Simulation summary

r2SCAN predicts that Ge substituting for In (next to 3 As and 1 Sb) in In2Al8As5Sb5 (P1) (1 in 4) (remark: doubtful: the k-mesh, or the interpolation on it, may be too coarse) has a mean distance between the dopant and its 4 nearest neighbours of 2.546 Å.
HSE06 gives In replacing vanadium (In_{V}) in lanthanum vanadate (LaVO₄) (P2₁/c) (25% In substitution) a mean distance between the dopant and its 4 nearest neighbours of 2.106 Å and a volume change per atom of 6.115 %.
r2SCAN predicts that Rh replacing Cu (RhCu) in copper(I) tetracyanoborate (CuBC₄N₄) (P4̄3m) (1 of 4 replaced) has a mean distance between the dopant and its 4 nearest neighbours of 1.952 Å and a volume change per atom of -3.028 %.
HSE06 predicts that In replacing Pd (InPd) in K₂PdF₃Cl (Amm2) (1 of 4 replaced) has a mean distance between the dopant and its 4 nearest neighbours of 2.169 Å and a volume change per atom of -0.300 %.
r2SCAN predicts that Ga replacing Cu (GaCu) in copper zinc silicon selenide (Cu₂ZnSiSe₄) (Pmn2₁) (1 of 8 replaced) (remark: doubtful: a label or description may not fit the structure that was computed) has a mean distance between the dopant and its 4 nearest neighbours of 2.629 Å.
r2SCAN+D3(BJ) gives Sn replacing Cu (SnCu) in CuO₂F₂ (C2/m) (25% Sn substitution) a mean distance between the dopant and its 4 nearest neighbours of 1.952 Å and a volume change per atom of 8.237 %.
HSE06 predicts that I replacing Br (IBr) (4-fold site) in RbCu₂Br₃ (Cmcm) (1 of 12 replaced) (remark: doubtful: two programs disagree under PBEsol) has a mean distance between the dopant and its 4 nearest neighbours of 2.680 Å.
r2SCAN gives Ta substituting for Cu in Cu2CdSnTe4 (I-42m) (1 in 8) a mean distance between the dopant and its 4 nearest neighbours of 2.662 Å and a volume change per atom of 3.029 %.
r2SCAN predicts that Br replacing S (BrS) in Ag₄TeO₄S (P2₁3) (1 of 4 replaced) has a mean distance between the dopant and its 4 nearest neighbours of 1.795 Å and a volume change per atom of 0.222 %.
r2SCAN predicts that Ge replacing W (GeW) in tetragonal barium tungstate (1 of 4 replaced) (remark: doubtful: two programs disagree under PBEsol) has a mean distance between the dopant and its 4 nearest neighbours of 1.762 Å.
r2SCAN gives Rh replacing Al (RhAl) (4-fold site) in rhombohedral aluminium carbide (1 of 28 replaced) (remark: doubtful: the result may have an error that comes from the set-up or the analysis) a mean distance between the dopant and its 4 nearest neighbours of 2.133 Å.
r2SCAN gives Ge replacing Zn (GeZn) in ZnN₆ (P1) (1 of 4 replaced) (remark: doubtful: a label or description may not fit the structure that was computed) a mean distance between the dopant and its 4 nearest neighbours of 2.237 Å.
r2SCAN predicts that Co replacing Cu (CoCu) in chalcopyrite copper indium telluride (1 of 8 replaced) has a mean distance between the dopant and its 4 nearest neighbours of 2.570 Å and a volume change per atom of 0.498 %.
PBEsol gives K replacing Mo (K_{Mo}) in vanadyl molybdate (VMoO₅) (P4/n) (1 of 4 replaced) a mean distance between the dopant and its 4 nearest neighbours of 2.479 Å and a volume change per atom of -2.919 %.
PBEsol gives Ga substituting for Sn in Na2MnSnSe4 (I-4) (1 in 4) a mean distance between the dopant and its 4 nearest neighbours of 2.417 Å and a volume change per atom of -7.335 %.
r2SCAN predicts that Mg replacing Cu (MgCu) in CaCu₂O₃ (Pmmn) (1 of 16 replaced) has a mean distance between the dopant and its 4 nearest neighbours of 2.062 Å and a volume change per atom of -1.273 %.
r2SCAN predicts that Au replacing Si (AuSi) in quartz (silicon dioxide) (P3₂21) (8.33% Au substitution) has a mean distance between the dopant and its 4 nearest neighbours of 1.928 Å and a volume change per atom of 3.692 %.
r2SCAN predicts that Cl replacing O (ClO) (next to 1 Mg and 3 Mo) in MgMo₂O₅ (Cmcm) (1 of 30 replaced) has a mean distance between the dopant and its 4 nearest neighbours of 2.523 Å.
r2SCAN gives Se replacing Si (SeSi) in bismuth orthosilicate (Bi₄Si₃O₁₂) (I4̄3d) (1 of 6 replaced) a mean distance between the dopant and its 4 nearest neighbours of 1.844 Å and a volume change per atom of 1.641 %.
r2SCAN predicts that Fe replacing Co (FeCo) in LaCoAs₂ (C2/m) (1 of 8 replaced) has a mean distance between the dopant and its 4 nearest neighbours of 2.450 Å.
r2SCAN predicts that O substituting for N in Al3NP2 (Imm2) (1 in 9) (remark: doubtful: a label or description may not fit the structure that was computed) has a mean distance between the dopant and its 4 nearest neighbours of 2.179 Å.
r2SCAN gives Fe replacing Zn (FeZn) (next to 4 Se) in HgZn₂Se₂Te (P3m1) (1 of 8 replaced) (remark: doubtful: the run may have ended in a false, metastable or unconverged electronic or spin state) a mean distance between the dopant and its 4 nearest neighbours of 2.504 Å.
r2SCAN predicts that Al replacing Ag (AlAg) in silver(I) arsenate (Ag₃AsO₄) (P4̄3n) (16.7% Al substitution) has a mean distance between the dopant and its 4 nearest neighbours of 1.763 Å and a volume change per atom of -6.720 %.
r2SCAN predicts that Ga replacing B (Ga_{B}) (4-fold site) in VB₃ (C2/m) (1 of 18 replaced) (remark: doubtful) has a mean distance between the dopant and its 4 nearest neighbours of 2.052 Å.